Computed values

When Cu8LaMg3 (R3m) is calculated with r²SCAN, the interband contribution to ε2 at 0.5 eV is 149, the interband contribution to ε2 at 0.75 eV is 84, the interband contribution to ε2 at 1 eV is 48, the interband contribution to ε2 at 1.25 eV is 34, the interband contribution to ε2 at 1.5 eV is 21 and the interband contribution to ε2 at 2 eV is 13.
We ran r²SCAN on Ir2LaSn2 (I4/mmm) and found that its interband contribution to ε2 at 0.5 eV is 51, its interband contribution to ε2 at 0.75 eV is 31, its interband contribution to ε2 at 1 eV is 22, its interband contribution to ε2 at 1.25 eV is 14, its interband contribution to ε2 at 1.5 eV is 11 and its interband contribution to ε2 at 2 eV is 14.
When Al2Rh3Zn (P4/mmm) is calculated with r²SCAN, the interband contribution to ε2 at 3 eV is 12 and the interband contribution to ε2 at 5 eV is 4.5.
When AsSnV6 (Pm-3) is calculated with r²SCAN, the interband contribution to ε2 at 0.5 eV is 65, the interband contribution to ε2 at 0.75 eV is 51, the interband contribution to ε2 at 1 eV is 46, the interband contribution to ε2 at 1.25 eV is 45, the interband contribution to ε2 at 1.5 eV is 34 and the interband contribution to ε2 at 2 eV is 31.
We ran r²SCAN on Cu2GeSe3 (copper germanium selenide) (P31m) and found that its interband contribution to ε2 at 0.5 eV is 9.5, its interband contribution to ε2 at 0.75 eV is 11, its interband contribution to ε2 at 1 eV is 9.1, its interband contribution to ε2 at 1.25 eV is 6.8, its interband contribution to ε2 at 1.5 eV is 7.5 and its interband contribution to ε2 at 2 eV is 5.6.
When Eu4Ir (I41/amd) is calculated with r²SCAN, the interband contribution to ε2 at 0.5 eV is 52, the interband contribution to ε2 at 0.75 eV is 42, the interband contribution to ε2 at 1 eV is 26, the interband contribution to ε2 at 1.25 eV is 20, the interband contribution to ε2 at 1.5 eV is 19 and the interband contribution to ε2 at 2 eV is 11.
When Ag2Mg5Ni (Pbam) is calculated with r²SCAN, the interband contribution to ε2 at 3 eV is 7.2 and the interband contribution to ε2 at 5 eV is 2.0.
When Al3Cu2HfIrZr2 (Amm2) is calculated with r²SCAN, the interband contribution to ε2 at 0.5 eV is 41, the interband contribution to ε2 at 0.75 eV is 30, the interband contribution to ε2 at 1 eV is 31, the interband contribution to ε2 at 1.25 eV is 29, the interband contribution to ε2 at 1.5 eV is 25 and the interband contribution to ε2 at 2 eV is 21.
When Hf3N4Zr (P63/mmc) is calculated with r²SCAN, the interband contribution to ε2 at 3 eV is 3.1 and the interband contribution to ε2 at 5 eV is 4.1.
When La2Ag2Ga3 (C2/m) is calculated with r²SCAN, the interband contribution to ε2 at 3 eV is 11 and the interband contribution to ε2 at 5 eV is 6.6.
When Co3MnScZr (R3m) is calculated with r²SCAN, the interband contribution to ε2 at 0.5 eV is 62, the interband contribution to ε2 at 0.75 eV is 59, the interband contribution to ε2 at 1 eV is 40, the interband contribution to ε2 at 1.25 eV is 35, the interband contribution to ε2 at 1.5 eV is 31 and the interband contribution to ε2 at 2 eV is 28.
We ran r²SCAN on Ba4Cd3Tl (I4/mmm) and found that its interband contribution to ε2 at 0.5 eV is 58, its interband contribution to ε2 at 0.75 eV is 39, its interband contribution to ε2 at 1 eV is 25, its interband contribution to ε2 at 1.25 eV is 16, its interband contribution to ε2 at 1.5 eV is 12 and its interband contribution to ε2 at 2 eV is 13.
We ran r²SCAN on HfMo4Nb (F-43m) and found that its interband contribution to ε2 at 3 eV is 26 and its interband contribution to ε2 at 5 eV is 14.
When Ca3Ge2Zn4 (C2/m) is calculated with r²SCAN, the interband contribution to ε2 at 0.5 eV is 12, the interband contribution to ε2 at 0.75 eV is 13, the interband contribution to ε2 at 1 eV is 14, the interband contribution to ε2 at 1.25 eV is 26, the interband contribution to ε2 at 1.5 eV is 28 and the interband contribution to ε2 at 2 eV is 19.
We ran r²SCAN on As3MgPd4Sr2 (P-4m2) and found that its interband contribution to ε2 at 3 eV is 6.3 and its interband contribution to ε2 at 5 eV is 5.3.
When Co4Sc5Si10 (P4/mbm) is calculated with r²SCAN, the interband contribution to ε2 at 0.5 eV is 52, the interband contribution to ε2 at 0.75 eV is 29, the interband contribution to ε2 at 1 eV is 25, the interband contribution to ε2 at 1.25 eV is 24, the interband contribution to ε2 at 1.5 eV is 24 and the interband contribution to ε2 at 2 eV is 19.
When Pt3Sc3Zn2 (P63/mcm) is calculated with r²SCAN, the interband contribution to ε2 at 0.5 eV is 63, the interband contribution to ε2 at 0.75 eV is 54, the interband contribution to ε2 at 1 eV is 47, the interband contribution to ε2 at 1.25 eV is 44, the interband contribution to ε2 at 1.5 eV is 32 and the interband contribution to ε2 at 2 eV is 15.
We ran r²SCAN on In3Mg3Sn2 (Pmmm) and found that its interband contribution to ε2 at 3 eV is 8.7 and its interband contribution to ε2 at 5 eV is 1.4.
We ran r²SCAN on Ca2Pt3RhSn4 (P-4m2) and found that its interband contribution to ε2 at 0.5 eV is 57, its interband contribution to ε2 at 0.75 eV is 46, its interband contribution to ε2 at 1 eV is 41, its interband contribution to ε2 at 1.25 eV is 32, its interband contribution to ε2 at 1.5 eV is 24 and its interband contribution to ε2 at 2 eV is 14.
When Ba5Cd2Sb5F (Cmcm) is calculated with r2SCAN+rVV10, the interband contribution to ε2 at 0.5 eV is 0.57, the interband contribution to ε2 at 0.75 eV is 0.45, the interband contribution to ε2 at 1 eV is 1.1, the interband contribution to ε2 at 1.25 eV is 1.4, the interband contribution to ε2 at 1.5 eV is 2.7 and the interband contribution to ε2 at 2 eV is 7.1.
When Sr2AgSb2 (C2/m) is calculated with r2SCAN+rVV10, the interband contribution to ε2 at 0.5 eV is 0.42, the interband contribution to ε2 at 0.75 eV is 0.80, the interband contribution to ε2 at 1 eV is 2.1, the interband contribution to ε2 at 1.25 eV is 6.5, the interband contribution to ε2 at 1.5 eV is 6.5 and the interband contribution to ε2 at 2 eV is 15.
When Li2O8TiV3 (R-3m) is calculated with r2SCAN+U, the interband contribution to ε2 at 3 eV is 0.25 and the interband contribution to ε2 at 5 eV is 3.3.
When BaZn9Al4 (I4/mcm) is calculated with r²SCAN, the interband contribution to ε2 at 0.5 eV is 163, the interband contribution to ε2 at 0.75 eV is 111, the interband contribution to ε2 at 1 eV is 86, the interband contribution to ε2 at 1.25 eV is 55, the interband contribution to ε2 at 1.5 eV is 37 and the interband contribution to ε2 at 2 eV is 26.
We ran r²SCAN on Ba2SrLaO4 (P2/m) and found that its interband contribution to ε2 at 3 eV is 0.34 and its interband contribution to ε2 at 5 eV is 1.2.